Computed values

1. TiCrCN (Cm, #8): DFT (PBEsol) formation enthalpy -0.86 eV/atom
2. LaCsP2O7 (P4/mmm, #123): r2SCAN+rVV10 (remark: doubtful: it includes the strain energy of another functional's geometry) formation enthalpy -2.38 eV/atom
3. ScPb2NbO6 (P4/mmm): r2SCAN meta-GGA formation enthalpy -2.52 eV/atom
4. WAsBi (Pmn21, #31): DFT (PBE) formation enthalpy 0.42 eV/atom
5. NbWSe2Te2 (P3m1): optB88-vdW formation enthalpy -0.41 eV/atom
6. zinc-blende VN (F-43m, #216): DFT (PBE) (remark: not the ground state; doubtful) formation enthalpy -0.86 eV/atom; vs experimental value: VN (Fm-3m): formation enthalpy = -217.2 kJ/mol, or -1.126 eV/atom (298 K)
7. ordered Ba0.5Sr0.5ZrO3 (Amm2, #38): r2SCAN+rVV10 (remark: doubtful: it includes the strain energy of another functional's geometry) formation enthalpy -3.69 eV/atom
8. SnTi2Sr3O9 (P4/mmm, #123): r2SCAN meta-GGA (remark: doubtful: it includes the strain energy of another functional's geometry) formation enthalpy -3.15 eV/atom